First-principles data

We ran HSE06 ΔSCF on r²SCAN+rVV10 geometries on an N atom (bonded to 2 C, and to Si of the surface) of intact adsorbed pyridine on silicon (100) surface in the 2×1 reconstruction with one fluorine atom bonded to each dimer atom (coverage 0.85 per nm²) (remark: not checked against measurements; at best metastable, as a reacted form is lower; less sure, as electrons probably drifted into a level that the hole pulls down) and found that its core-level N 1s binding-energy shift (relative to N bonded to 2 C in gaseous pyridine) is 2.20 eV.
When an N atom (in C6H18N3O3Zr; bonded to 2 C and Zr, and to Zr of the surface; one of 2 alike) of the adsorbed product of the step O-Zr(NMe2)3* + O3 → O-Zr(NMe2)2(NMeCH2-OOOH)* (earlier: Zr(NMe2)4 binds at O-H and loses NMe2 as HNMe2) on hydroxylated monoclinic ZrO₂(-111) surface (4.5 bridging OH/nm²) (coverage 0.75 per nm²) is calculated with r²SCAN ΔSCF on r²SCAN+rVV10 geometries (remark: not checked against measurements; the product may have lower forms), the core-level N 1s binding-energy shift (relative to N bonded to 2 C and Zr in gaseous Zr(NMe2)4) is -0.07 eV, the initial-state part of the N 1s shift (relative to N bonded to 2 C and Zr in gaseous Zr(NMe2)4) is 1.00 eV and the final-state (screening) part of the N 1s shift (relative to N bonded to 2 C and Zr in gaseous Zr(NMe2)4) is -1.07 eV.
We ran HSE06 ΔSCF on r²SCAN geometries on O-site N (NO) in rhombohedral lanthanum aluminum oxide in #167 (charge +3, atom: N with 2 O at 1.46 to 1.51 Å, 1 Al at 1.83 Å and 2 La at 2.41 to 2.66 Å, part of the defect) (remark: such values missed their lab check) and found that its core-level N 1s binding-energy shift (relative to N on O's site at charge -1) is 6.93 eV.
When an N atom (bonded to 2 C and Si, and to Mo of the surface; one of 2 alike) of intact adsorbed SiMe2(NMe2)2 on bare (110)-oriented molybdenum surface (coverage 0.89 per nm²) is calculated with RPBE ΔSCF on r²SCAN+rVV10 geometries (remark: not checked against measurements; at best metastable, as a reacted form is lower), the core-level N 1s binding-energy shift (relative to N bonded to 2 C and Si in gaseous SiMe2(NMe2)2, after adding the adsorbate-free surface's work function) is 0.71 eV.
When an N atom (bonded to 1 H at 1.02 Å and 3 Si at 1.79 to 1.91 Å; 3.4 Å from the defect's centre; 3.2 Å into the amorphous Si3N4 from the interface at the metal face (0001) of Al0.25Ga0.75N) at an N vacancy (charge 0; spin moment 1 μB; 3.4 Å into the amorphous Si3N4 from the interface at the metal face (0001) of Al0.25Ga0.75N) in a stack of Si₃N₄/Al₀.₂₅Ga₀.₇₅N stack with interfaces on the polar Al₀.₂₅Ga₀.₇₅N faces is calculated with PBEsol ΔSCF on HSE06 geometries (remark: atoms' shifts narrowly missed their lab check; one small model of the interface; the mean of any spin-split line), the core-level N 1s binding-energy shift (relative to the same atom without the defect) is 2.05 eV.
When an N atom (bonded to 2 C and Hf) of intact adsorbed HfCp(NMe2)3 on amorphous HfO2 with 6.7 OH per nm² (coverage 0.84 per nm²) is calculated with r²SCAN ΔSCF on r²SCAN+rVV10 geometries (remark: not checked against measurements; one small patch, and a learned potential made the glass; at best metastable, as a reacted form is lower; a bond of the surface opens), the core-level N 1s binding-energy shift (relative to N bonded to 2 C and Hf in gaseous HfCp(NMe2)3) is -0.75 eV, the initial-state part of the N 1s shift (relative to N bonded to 2 C and Hf in gaseous HfCp(NMe2)3) is 0.03 eV and the final-state (screening) part of the N 1s shift (relative to N bonded to 2 C and Hf in gaseous HfCp(NMe2)3) is -0.78 eV.
We ran r²SCAN ΔSCF on r²SCAN+rVV10 geometries on an N atom (bonded to 2 C and Hf; one of 2 alike) of intact adsorbed Hf(NMe2)4 on bare (111)-oriented aluminum surface (coverage 0.91 per nm²) (remark: not checked against measurements; the hole is probably overscreened in this small cell; a charge-transfer final state, so the main line may lie higher) and found that its core-level N 1s binding-energy shift (relative to N bonded to 2 C and Hf in gaseous Hf(NMe2)4, after adding the adsorbate-free surface's work function) is -0.28 eV and its final-state (screening) part of the N 1s shift (relative to N bonded to 2 C and Hf in gaseous Hf(NMe2)4, after adding the adsorbate-free surface's work function) is -1.68 eV.
We ran HSE06 ΔSCF on r²SCAN+rVV10 geometries on an N atom (in Cl4H2NSi2; bonded to 2 H and Si; accepting an H bond from O, donating an H bond to O) of the adsorbed product of the step O-Si(SiCl3)Cl2* + NH3 → O-Si(SiCl3)Cl(NH2)* + HCl (earlier: Si2Cl6 binds at O-H and loses Cl as HCl; SiCl3 = trichlorosilyl) on silanol-terminated SiO₂ (α-cristobalite, (101) face) with 4.9 single ≡Si–OH sites per nm² (coverage 0.61 per nm²) (remark: not checked against measurements; the product may have lower forms) and found that its core-level N 1s binding-energy shift (relative to N bonded to 3 H in gaseous NH3) is -0.57 eV.
We ran PBEsol ΔSCF on r²SCAN+rVV10 geometries on a surface N atom (bonded to 4 Ga; 0.8 Å below the surface's top heavy atom; N-Ga 1.88 to 1.99 Å; one of 9 alike) of GaN(0001), with H on three in four of the top Ga atoms (remark: its lab check passed, but had no case like this; the slab has an unscreened polarization field; the slab's own field lowers the top's lines by roughly 0.2 eV against the substrate's) and found that its core-level N 1s binding-energy shift (relative to the substrate's own line) is -0.02 eV.
When an N atom (in C6H16NSi; bonded to 2 C and Si, and to Si of the surface) of reacted SiH3(NiPr2) (split into C6H16NSi (on Co and Si) and H (on Co and Si)) on CoSi₂(111) without adsorbates, its outer trilayer consisting of one Co plane between two Si planes (coverage 0.91 per nm²) is calculated with PBEsol ΔSCF on r²SCAN+rVV10 geometries (remark: not checked against measurements; other products may be lower), the core-level N 1s binding-energy shift (relative to N bonded to 2 C and Si in gaseous SiH3(NiPr2), after adding the adsorbate-free surface's work function) is -0.04 eV.
When an N atom (bonded to 2 C and Si, and to Al of the surface) of intact adsorbed SiH3(NEt2) on Al₂O₃ (amorphous, 7.2 surface OH per nm²) (coverage 0.90 per nm²) is calculated with r²SCAN ΔSCF on r²SCAN+rVV10 geometries (remark: not checked against measurements; one small patch, and a learned potential made the glass; the surface is metastable, as it has a lower form), the core-level N 1s binding-energy shift (relative to N bonded to 2 C and Si in gaseous SiH3(NEt2)) is 0.84 eV, the initial-state part of the N 1s shift (relative to N bonded to 2 C and Si in gaseous SiH3(NEt2)) is 1.92 eV and the final-state (screening) part of the N 1s shift (relative to N bonded to 2 C and Si in gaseous SiH3(NEt2)) is -1.08 eV.
We ran PBEsol ΔSCF on r²SCAN geometries on C on Al's site in wurtzite AlN in P63mc (charge -1, atom: N with 1 C at 1.59 Å and 3 Al at 1.91 to 1.93 Å, 1.6 Å from the defect) (remark: such values missed their lab check) and found that its core-level N 1s binding-energy shift (relative to the perfect crystal) is 0.16 eV.
When an N atom (bonded to 3 H, and to Ir of the surface) of intact adsorbed NH3 on O-covered Ir(111) (0.25 ML, fcc sites, 2×2) (coverage 0.98 per nm²) is calculated with PBEsol ΔSCF on r²SCAN+rVV10 geometries (remark: not checked against measurements), the core-level N 1s binding-energy shift (relative to N bonded to 3 H in gaseous NH3, after adding the adsorbate-free surface's work function) is 0.40 eV.
When an N atom (in C2H11AlHfN3; bonded to H, Al and Hf; donating an H bond to N) of the adsorbed product of the step Hf-N-H* + AlMe3 → Hf-N-AlMe2* + CH4 (earlier: HfCl4 binds at N-H and loses Cl as HCl, then NH3 replaces the grafted group's Cl with NH2, releasing HCl (three times)) on Si₃N₄(0001) (β phase, NH₂: 6.0 nm⁻², NH: 6.0 nm⁻²) (coverage 0.67 per nm²) is calculated with PBEsol ΔSCF on r²SCAN+rVV10 geometries (remark: not checked against measurements; the product may have lower forms), the core-level N 1s binding-energy shift (relative to N bonded to 3 H in gaseous NH3) is -5.99 eV.
We ran PBEsol ΔSCF on r²SCAN+rVV10 geometries on an N atom (in C6H15NSi; bonded to 2 C and Si, and to W of the surface) of reacted SiH3(NiPr2) (split into C6H16NSi (on W) and H (on W)) on bare (110)-oriented tungsten surface (coverage 0.88 per nm²) (remark: not checked against measurements; other products may be lower) and found that its core-level N 1s binding-energy shift (relative to N bonded to 2 C and Si in gaseous SiH3(NiPr2), after adding the adsorbate-free surface's work function) is -0.14 eV.
When an N atom (bonded to 2 C and Si; one of 3 alike) of intact adsorbed SiH(NMe2)3 on bare (111)-oriented copper surface (coverage 1.14 per nm²) is calculated with PBEsol ΔSCF on r²SCAN+rVV10 geometries (remark: not checked against measurements; the hole is probably overscreened in this small cell), the core-level N 1s binding-energy shift (relative to N bonded to 2 C and Si in gaseous SiH(NMe2)3, after adding the adsorbate-free surface's work function) is -0.02 eV.
When Al on C's site next to N on C's site in C in Fd-3m (charge 0, atom: N with 3 C at 1.51 Å and 1 Al at 1.76 Å, part of the defect) is calculated with HSE06 ΔSCF on r²SCAN geometries (remark: such values missed their lab check), the core-level N 1s binding-energy shift (relative to N on C's site at charge +1) is -2.41 eV.
When an N atom (bonded to 3 C, and to Ru of the surface; one of 2 alike) of intact adsorbed 1,3-dimethylimidazol-2-ylidene on bare (0001)-oriented ruthenium surface (coverage 0.99 per nm²) is calculated with PBEsol ΔSCF on r²SCAN+rVV10 geometries (remark: not checked against measurements), the core-level N 1s binding-energy shift (relative to N bonded to 3 C in gaseous IMe, after adding the adsorbate-free surface's work function) is -0.43 eV.
We ran r²SCAN ΔSCF on HSE06 geometries on an N atom (bonded to 4 Si at 1.79 to 2.02 Å; 5.9 Å from the defect's centre; 1.7 Å into the amorphous Si4O5N2 from the interface) at a Si vacancy (charge 0; 1.8 Å into the Si from the interface) in a stack of Si₄O₅N₂/Si(001) interface (remark: atoms' shifts narrowly missed their lab check; one small model of the interface; atoms move off their sites; not converged with the cell's size) and found that its core-level N 1s binding-energy shift (relative to the mean line inside the amorphous Si4O5N2 without the defect) is 0.79 eV.
When interstitial N (Nᵢ) in gallium(III) arsenide (charge +1, atom: N with 1 Ga at 1.87 Å and 2 As at 1.90 Å, part of the defect) is calculated with PBEsol ΔSCF on r²SCAN geometries (remark: such values missed their lab check; one k-point can split like atoms by about 0.3 eV), the core-level N 1s binding-energy shift (relative to N on As's site at charge 0) is -0.17 eV.
We ran HSE06 ΔSCF on r²SCAN geometries on interstitial N (Nᵢ) in 4H-carborundum in #186 (4H polytype, charge +1, on the C site with 4 Si at 1.88 to 1.90 Å, atom: N with 1 C at 1.33 Å and 2 Si at 1.73 to 1.77 Å, part of the defect) (remark: such values missed their lab check) and found that its core-level N 1s binding-energy shift (relative to N on C's site at charge +1) is -0.89 eV.
We ran HSE06 ΔSCF on r²SCAN geometries on Si-site P (PSi) in sinoite (disilicon dinitride oxide) (charge +1, atom: N with 1 P at 1.64 Å and 2 Si at 1.77 to 1.78 Å, 1.6 Å from the defect) (remark: such values missed their lab check) and found that its core-level N 1s binding-energy shift (relative to the perfect crystal) is 1.71 eV.
We ran PBEsol ΔSCF on r²SCAN geometries on a N vacancy (VN) in h-boron nitride (at the measured lattice, charge -1, atom: N with 3 B at 1.43 to 1.48 Å, 2.5 Å from the defect) (remark: such values missed their lab check) and found that its core-level N 1s binding-energy shift (relative to the perfect crystal) is -1.23 eV.
We ran r²SCAN ΔSCF on the H–N complex (Hᵢ–N_S) in 2H-tungsten disulphide (2H polytype, at the measured lattice, charge 0, atom: N with 1 H at 1.02 Å and 3 W at 2.10 Å, part of the defect) (remark: such values missed their lab check) and found that its core-level N 1s binding-energy shift (relative to N on S's site at charge -1) is 2.03 eV, its initial-state part of the N 1s shift (relative to N on S's site at charge -1) is 1.49 eV and its final-state (screening) part of the N 1s shift (relative to N on S's site at charge -1) is 0.54 eV.